[r2SCAN+rVV10] Br-covered Ag(111) (0.9 Br atoms per nm² on the terrace), etch step *AgBr + *Br → AgBr2(g) (the Ag is an adatom, and takes Br from the terrace), surface area of 1.15 nm² per cell: r(Ag-Br) at the TS, bond formed = 3.45 Å, Ag–Br separation at the saddle point (shortest of 3 bonds broken in the reaction) = 2.75 Å, Ag–Br separation at the saddle point (longest of 3 bonds broken in the reaction) = 2.82 Å, ν_imag of the transition state (lower bound) = 31 cm⁻¹